{"formula": "Nb5V5Pd2", "sg": "Pmmm", "case": "1 + 1 superlattice", "xc": "OFR2", "reflectance at 589 nm [%]": 63.00, "refractive index at 589 nm": 2.977, "extinction coefficient at 589 nm": 4.046, "refractive index at 193 nm": 0.870, "extinction coefficient at 193 nm": 2.572}
{"formula": "ZrTa₂N", "sg": "P4/nmm", "xc": "AM05", "reflectance at 589 nm [%]": 54.90, "refractive index at 589 nm": 2.616, "extinction coefficient at 589 nm": 3.183, "refractive index at 193 nm": 1.669, "extinction coefficient at 193 nm": 2.534}
{"formula": "cubic LaAlO3", "sg": "Pm-3m", "xc": "evGW0@r²SCAN", "reflectance at 589 nm [%]": 11.47, "refractive index at 589 nm": 2.024, "extinction coefficient at 589 nm": 0.000, "lab value": "LaAlO3 (phase not stated): refractive index 4.98 (at 299792 nm, at 1 THz)"}
{"formula": "K₂ScInO₄", "sg": "P3̄m1", "case": "1 + 1 superlattice", "xc": "MGGAC", "reflectance at 589 nm [%]": 9.419, "refractive index at 589 nm": 1.886, "extinction coefficient at 589 nm": 0.000, "refractive index at 193 nm": 2.055, "extinction coefficient at 193 nm": 0.563}
{"formula": "LaRu₂AsSi", "sg": "I4mm", "xc": "GGA-PBEsol", "reflectance at 589 nm [%]": 48.74, "refractive index at 589 nm": 3.552, "extinction coefficient at 589 nm": 2.646, "refractive index at 193 nm": 2.121, "extinction coefficient at 193 nm": 2.110}
{"formula": "Ti₆GeSb", "sg": "Amm2", "case": "1 + 1 superlattice", "xc": "r²SCAN", "reflectance at 589 nm [%]": 54.09, "refractive index at 589 nm": 3.102, "extinction coefficient at 589 nm": 3.194, "refractive index at 193 nm": 1.661, "extinction coefficient at 193 nm": 2.441}
{"formula": "V5Pd", "sg": "P4/mmm", "xc": "r²SCAN", "reflectance at 589 nm [%]": 59.53, "refractive index at 193 nm": 0.992}
{"formula": "Pd₄Si", "sg": "Cmmm", "xc": "r²SCAN", "reflectance at 589 nm [%]": 52.59, "refractive index at 589 nm": 2.699, "extinction coefficient at 589 nm": 3.015, "extinction coefficient at 193 nm": 1.587}
{"formula": "KNaNb₂O₆", "sg": "P4mm", "case": "1 + 1 superlattice", "xc": "EV93", "reflectance at 589 nm [%]": 18.15, "refractive index at 589 nm": 2.484, "extinction coefficient at 589 nm": 0.000, "refractive index at 193 nm": 0.966, "extinction coefficient at 193 nm": 0.618, "lab value": "Na0.5K0.5NbO3 (alloy, Amm2): refractive index 2.247 (film, at 670 nm, in the basal plane, 298 K, waveguide refractometry)"}
{"formula": "MoRuCo", "sg": "P6₃/mmc", "xc": "r²SCAN-L", "reflectance at 589 nm [%]": 68.57, "refractive index at 589 nm": 5.154, "extinction coefficient at 589 nm": 5.266, "refractive index at 193 nm": 0.874, "extinction coefficient at 193 nm": 2.664}
{"formula": "TaPdPtNi", "sg": "P4/nmm", "case": "1 + 1 superlattice", "xc": "GGA-PBEsol", "reflectance at 589 nm [%]": 56.69, "refractive index at 589 nm": 5.223, "extinction coefficient at 589 nm": 3.084, "refractive index at 193 nm": 1.379, "extinction coefficient at 193 nm": 2.237}
{"formula": "TaOF₂", "sg": "P4/mmm", "xc": "GGA-PBEsol", "remark": "doubtful: two programs disagree under PBEsol", "reflectance at 589 nm [%]": 79.34, "extinction coefficient at 589 nm": 1.083}